Simulation summary

C$_{11}$H$_{13}$BrN$_2$O$_2$S$_2$ (P-1, No. 2) / r²SCAN+rVV10 shifted to the HSE06 gap / RI (long-wavelength limit): 1.95 / electronic dielectric constant: 3.80 / index of refraction at 589 nm: 2.12 / birefringence in the long-wavelength limit: 0.692 / birefringence (λ = 589 nm): 1.016 / direct optical absorption onset E$_{onset}$ at 1 μm⁻¹: 2.97 eV
Cs2K2TiO4 (I-42m) / r²SCAN+rVV10 shifted to the HSE06 gap / RI (long-wavelength limit): 1.65 / electronic dielectric constant: 2.71 / index of refraction at 589 nm: 1.67 / birefringence in the long-wavelength limit: 0.038 / birefringence (λ = 589 nm): 0.042 / Abbe coefficient: 34